First-principles data

Compound; Space group; System; Theory; Remark; γ_surf [J/m²]
α′-Ag3In (111) surface; Pm-3m; t_film = 7.2 Å; PBEsol; -; 0.8
AsCrPd (001) surface; Pnma; t_film = 11.3 Å; HSE06; doubtful: it includes the strain energy of another functional's geometry; 1.2
AgAl (001) surface; Fd-3m; t_film = 10.0 Å; LDA (VWN); doubtful: it includes the strain energy of another functional's geometry; 1.3
Ir3Mo (10-10) surface; P6_3/mmc; t_film = 4.7 Å; HSE06; doubtful: it includes the strain energy of another functional's geometry; 3.2
AuCo2Zr2 (100) surface; P4/mbm; t_film = 10.3 Å; HSE03; doubtful: it includes the strain energy of another functional's geometry; 2.0
AlO4W (110) surface; C2/m; t_film = 14.5 Å; PBEsol; -; 1.6
ZrPdAg; I4mm; (110) surface, 4.9 Å film; PET-OMAD-S (machine-learned potential); -; 1.4
NbW3 (110) surface; Fm-3m; t_film = 4.5 Å; PBEsol; -; 3.2
Ca2IrPdZn (100) surface; Imm2; t_film = 6.2 Å; r²SCAN; -; 1.2
C6TaV5 (010) surface; C2/m; t_film = 13.3 Å; PET-OMAD-S (machine-learned potential); -; 3.2
HfTiNi2; P21/m; (010) surface, 9.9 Å film; r²SCAN; -; 2.3
Ga4La9 (110) surface; I4/m; t_film = 8.6 Å; PBEsol; -; 1.0